Simulation summary

Calculations on LaAg3SnO5 (P21) with r2SCAN+rVV10 yield a volume of 15.7 Å³/atom.
Calculations on CuGaP (Amm2) (no spin) with r2SCAN+rVV10 yield a density of 5.32 g/cm³, a cohesive energy of 3.89 eV/atom and a states at Fermi level of 0.111 per eV per atom.
Calculations on RbK2LiGe3Si (P212121) with HSE06 yield a calculated least direct gap of 1.82 eV and a calculated band gap with spin-orbit coupling of 1.79 eV.
With HSE06, we obtain for Cu20Fe2O13 (C2) a calculated band gap of 2.02 eV.
With r2SCAN+rVV10, we obtain for ScC3N5 (Imm2) a calculated least direct gap of 2.08 eV.
With r²SCAN, we obtain for a (001)-oriented La2ScSi surface (I4/mmm) a work function of 2.51 eV.
Calculations on FeMoO4 (Cmmm) with r2SCAN+U yield a bulk modulus of 225 GPa.
With derived from AFQMC on cohesion (with the RPA's size correction), we obtain for Ag2CuAsS4 (I-42m) a correlation contribution to the cohesive energy of 1.87 eV per atom.
Calculations on ZrMoGa3 (C2/m) with PBEsol yield a calculated band gap of 0.00 eV.
With r²SCAN, we obtain for KZn2Po2 (I4/mmm) a density of 6.59 g/cm³, an energy above competing phases of 247 meV/atom, a cohesive energy of 1.94 eV/atom and a states at Fermi level of 0.29 per eV per atom.
With r²SCAN, we obtain for CoAlB (Amm2) a volume of 9.6 Å³/atom.
With r²SCAN, we obtain for MgB2C3 (C2/c) a density of 2.39 g/cm³, an energy above competing phases of 34 meV/atom and a cohesive energy of 6.31 eV/atom.
With r²SCAN, we obtain for AgZn5C3 (P-1) an energy of formation of 0.04 eV/atom.
With HSE06, we obtain for LiCa2Mn2P3 (Cmcm) an energy of formation of -0.96 eV/atom.
With r²SCAN, we obtain for SiB4CO6 (F-43m) a volume of 7.4 Å³/atom.
With r2SCAN+rVV10, we obtain for Ge5C2F2 (P-1) a density of 4.33 g/cm³, an energy above competing phases of 73 meV/atom, a cohesive energy of 4.83 eV/atom and a states at Fermi level of 0.01 per eV per atom.
With r2SCAN+rVV10, we obtain for a (001)-oriented SbTeBr surface (Pnma) a surface energy of 0.28 J/m2.
With r²SCAN, we obtain for BaCrMoTe4 (P-1) a volume of 30.3 Å³/atom.
With r2SCAN+rVV10, we obtain for Sn2VO3(BO3) (P-1) a volume of 11.8 Å³/atom.
With r2SCAN+rVV10, we obtain for ZrSnO3 (R-3c) a density of 6.23 g/cm³ and a cohesive energy of 6.20 eV/atom.
With r²SCAN, we obtain for Sc2CoSi2 (C2/m) (remark: the magnetic order is undecided) a net moment of 0.02 μB/atom.
With AFQMC on the volume (with the RPA's size correction), we obtain for Sr3Sc2O5Se (P4/mmm) a bulk modulus by AFQMC of 88 GPa, a volume by AFQMC of 16.46 Å³ per atom and a correction by AFQMC to the volume of -0.8 %.
Calculations on Ca3O2 (Cmcm) with r²SCAN yield a net moment of 0.00 μB/atom.
Calculations on Ba2MnAlN3 (P-1) with r²SCAN yield a density of 5.57 g/cm³, an energy above competing phases of 104 meV/atom and a cohesive energy of 4.52 eV/atom.
With r2SCAN+U+rVV10, we obtain for wurtzite-derived β-CuGaO2 a net moment of 0.00 μB/atom.
Calculations on Ti2Zn3Sn (Pmmm) with r²SCAN yield an energy of formation of -0.25 eV/atom.
With r²SCAN, we obtain for InTaF3 (P1) a density of 6.65 g/cm³, an energy above competing phases of 39 meV/atom, a cohesive energy of 5.07 eV/atom and a states at Fermi level of 0.12 per eV per atom.
With r2SCAN+rVV10, we obtain for MgIn2S4 (P2/m) a net moment of 0.00 μB/atom.
With PBEsol, we obtain for YTiGe (Pnma) an energy of formation of -0.69 eV/atom.
With PBEsol, we obtain for PdCu2Sb2 (P21/m) a net moment of 0.00 μB/atom.
Calculations on NiTi5P2S4 (Pmma) with PBEsol yield a net moment of 0.00 μB/atom.
Calculations on a (001)-oriented MnFe2Pd surface (Immm) with r²SCAN yield a surface energy of 1.93 J/m2.